Computed values

With r2SCAN, we obtain for tetragonal CuPt4Ca2Si3 (No. 115) an absorption cross section per unit volume of a small sphere in water from 400 to 700 nm of 25 μm²/μm³ and an absorption cross section per unit volume of a small sphere in water from 700 to 1350 nm of 5.9 μm²/μm³.
Calculations on cubic GaPdNiMg (No. 216) with r2SCAN yield an absorption cross section per unit volume of a small sphere in water from 400 to 700 nm of 26 μm²/μm³ and an absorption cross section per unit volume of a small sphere in water from 700 to 1350 nm of 6.7 μm²/μm³.
Calculations on ZrV6Ge6 (P6/mmm) with r2SCAN yield an absorption cross section per unit volume of a small sphere in water from 400 to 700 nm of 13 μm²/μm³ and an absorption cross section per unit volume of a small sphere in water from 700 to 1350 nm of 4.8 μm²/μm³.
With r2SCAN, we obtain for monoclinic ordered Hf0.5Ti0.5Pd2 (No. 12) an absorption cross section per unit volume of a small sphere in water from 400 to 700 nm of 10 μm²/μm³ and an absorption cross section per unit volume of a small sphere in water from 700 to 1350 nm of 6.6 μm²/μm³.
Calculations on cubic PdSbF6 (No. 225) with r2SCAN yield an absorption cross section per unit volume of a small sphere in water from 400 to 700 nm of 8.4 μm²/μm³ and an absorption cross section per unit volume of a small sphere in water from 700 to 1350 nm of 32 μm²/μm³.
Calculations on orthorhombic Au6Ag6Ba (No. 71) with r2SCAN yield an absorption cross section per unit volume of a small sphere in water from 400 to 700 nm of 34 μm²/μm³ and an absorption cross section per unit volume of a small sphere in water from 700 to 1350 nm of 3.5 μm²/μm³.
Calculations on monoclinic Bi2Sn3In4 (No. 12) with r²SCAN+rVV10 yield an absorption cross section per unit volume of a small sphere in water from 400 to 700 nm of 7.4 μm²/μm³ and an absorption cross section per unit volume of a small sphere in water from 700 to 1350 nm of 1.8 μm²/μm³.
Calculations on BaNi6B4 (P-3m1) with r2SCAN yield an absorption cross section per unit volume of a small sphere in water from 400 to 700 nm of 20 μm²/μm³ and an absorption cross section per unit volume of a small sphere in water from 700 to 1350 nm of 7.0 μm²/μm³.
With r2SCAN, we obtain for Sr3Au4Sn4 (Immm) an absorption cross section per unit volume of a small sphere in water from 400 to 700 nm of 25 μm²/μm³ and an absorption cross section per unit volume of a small sphere in water from 700 to 1350 nm of 6.6 μm²/μm³.
Calculations on tetragonal ordered Hf0.5Zr2.5In2 (No. 123) with r2SCAN yield an absorption cross section per unit volume of a small sphere in water from 400 to 700 nm of 14 μm²/μm³ and an absorption cross section per unit volume of a small sphere in water from 700 to 1350 nm of 6.1 μm²/μm³.
Calculations on Y6Al2ON (Fm-3m) with r2SCAN yield an absorption cross section per unit volume of a small sphere in water from 400 to 700 nm of 17 μm²/μm³ and an absorption cross section per unit volume of a small sphere in water from 700 to 1350 nm of 2.9 μm²/μm³.
With r2SCAN, we obtain for tetragonal Zn2Pd5Ca3 (No. 127) an absorption cross section per unit volume of a small sphere in water from 400 to 700 nm of 30 μm²/μm³ and an absorption cross section per unit volume of a small sphere in water from 700 to 1350 nm of 5.5 μm²/μm³.